First-principles data

bare Ni(111), ordered monolayer of the phosphonic acid C12H11O3P (R-PO(OH)2 → RPO3H* + ½ H2, R = biphenyl-4-yl) by BEEF-vdW on rev-vdW-DF2 geometries (remark: not checked against measurements; a small difference, which magnifies errors) => reaction energy ΔEr per molecule inserted into the monolayer (from 3.21 to 3.85 molecules/nm², negative if downhill) -1.4 eV, reaction energy ΔEr per molecule inserted into the monolayer (from 3.85 to 4.81 molecules/nm², negative if downhill) 0.5 eV
bare Rh(111), ordered monolayer of the amine C10H6F17N (R-NH2 → RNH2*, R = 1H,1H,2H,2H-perfluorodecyl) by optB88-vdW on rev-vdW-DF2 geometries (remark: not checked against measurements; a small difference, which magnifies errors) => reaction energy ΔEr per molecule inserted into the monolayer (from 2.30 to 2.68 molecules/nm², negative if downhill) -2.6 eV, reaction energy ΔEr per molecule inserted into the monolayer (from 2.68 to 3.22 molecules/nm², negative if downhill) -1.9 eV
(111) face of bare platinum, ordered monolayer of the phosphonic acid C11H25O4P (R-PO(OH)2 → RPO3H* + ½ H2, R = 11-hydroxyundecyl) by BEEF-vdW on rev-vdW-DF2 geometries (remark: not checked against measurements; a small difference, which magnifies errors) => reaction energy ΔEr per molecule inserted into the monolayer (from 3.75 to 4.28 molecules/nm², negative if downhill) -1.3 eV
bare tetragonal SrTiO3(001), TiO2-ended, ordered monolayer of the carboxylic acid C19H38O2 (R-COOH → RCOO* + H*, R = octadecyl, H* on a surface anion) by optB88-vdW on rev-vdW-DF2 geometries (remark: not checked against measurements; a small difference, which magnifies errors) => reaction energy ΔEr per molecule inserted into the monolayer (from 3.30 to 4.95 molecules/nm², negative if downhill) -3.1 eV
uncovered (110) surface of SnO2 with the rutile structure, ordered monolayer of the amine C8H19N (R-NH2 → RNH2*, R = octyl) by optB88-vdW on rev-vdW-DF2 geometries (remark: not checked against measurements; sensitive to the slab's thickness; a small difference, which magnifies errors) => reaction energy ΔEr per molecule inserted into the monolayer (from 2.33 to 3.11 molecules/nm², negative if downhill) -2.1 eV
uncovered (110) surface of TiO2 with the rutile structure, ordered monolayer of the sulfonic acid C12H26O3S (R-SO3H → RSO3* + H*, R = dodecyl, H* on a surface anion) by rev-vdW-DF2 (remark: not checked against measurements; sensitive to the slab's thickness; a small difference, which magnifies errors; at one density or more, not every molecule is bonded to the surface; at one density or more, protons moved, so the layer isn't quite the equation's product) => reaction energy ΔEr per molecule inserted into the monolayer (from 3.49 to 5.23 molecules/nm², negative if downhill) -1.5 eV
bare Co(0001), ordered monolayer of the phosphonic acid C7H9O3P (R-PO(OH)2 → RPO3H* + ½ H2, R = benzyl) by r2SCAN+rVV10 on rev-vdW-DF2 geometries (remark: not checked against measurements; a small difference, which magnifies errors) => reaction energy ΔEr per molecule inserted into the monolayer (from 3.17 to 3.81 molecules/nm², negative if downhill) -2.5 eV, reaction energy ΔEr per molecule inserted into the monolayer (from 3.81 to 4.76 molecules/nm², negative if downhill) -2.6 eV
bare AlN(10-10), ordered monolayer of the amine C4H11N (R-NH2 → RNH2*, R = butyl) by r2SCAN+rVV10 on rev-vdW-DF2 geometries (remark: not checked against measurements; a small difference, which magnifies errors; at one density or more, protons moved, so the layer isn't quite the equation's product) => reaction energy ΔEr per molecule inserted into the monolayer (from 2.59 to 3.24 molecules/nm², negative if downhill) -2.4 eV, reaction energy ΔEr per molecule inserted into the monolayer (from 3.24 to 4.32 molecules/nm², negative if downhill) -2.6 eV
bare wurtzite ZnO(10-10), ordered monolayer of the sulfonic acid C10H5F17O3S (R-SO3H → RSO3* + H*, R = 1H,1H,2H,2H-perfluorodecyl, H* on a surface anion) by optB88-vdW on rev-vdW-DF2 geometries (remark: not checked against measurements; a small difference, which magnifies errors) => reaction energy ΔEr per molecule inserted into the monolayer (from 1.99 to 2.39 molecules/nm², negative if downhill) -3.6 eV, reaction energy ΔEr per molecule inserted into the monolayer (from 2.39 to 2.98 molecules/nm², negative if downhill) -4.8 eV
bare Al(111), ordered monolayer of the thiol C11H25NS (R-SH → RS* + ½ H2, R = 11-aminoundecyl) by rev-vdW-DF2 (remark: not checked against measurements; a thicker slab binds a little more weakly; a small difference, which magnifies errors) => reaction energy ΔEr per molecule inserted into the monolayer (from 3.63 to 4.15 molecules/nm², negative if downhill) -1.7 eV, reaction energy ΔEr per molecule inserted into the monolayer (from 4.15 to 4.84 molecules/nm², negative if downhill) -1.9 eV
bare CoSi2(111), ending in a Si-Co-Si trilayer, ordered monolayer of the phosphonic acid C6H7O3P (R-PO(OH)2 → RPO3H* + ½ H2, R = phenyl) by rev-vdW-DF2 (remark: not checked against measurements; a small difference, which magnifies errors; at one density or more, a proton has passed between the heads, so the equation gives their average form; at one density or more, includes a rearrangement of the surface) => reaction energy ΔEr per molecule inserted into the monolayer (from 3.28 to 4.10 molecules/nm², negative if downhill) -3.0 eV
HfO2(001) (monoclinic, clean surface), ordered monolayer of the sulfonic acid C6H6O3S (R-SO3H → RSO3* + H*, R = phenyl, H* on a surface anion) by r2SCAN+rVV10 on rev-vdW-DF2 geometries (remark: not checked against measurements; the surface may rebuild to a lower form; a small difference, which magnifies errors; at one density or more, includes a rearrangement of the surface) => reaction energy ΔEr per molecule inserted into the monolayer (from 2.53 to 3.79 molecules/nm², negative if downhill) -3.0 eV